Calculated properties

| Compound | Symmetry | Case | Functional | Remark | Formation enthalpy [eV atom⁻¹] |
|---|---|---|---|---|---|
| NbS₂Se₂W | Cm, monoclinic | 2D form, 1 layer | r²SCAN | doubtful: it includes the strain energy of another functional's geometry | -0.87 |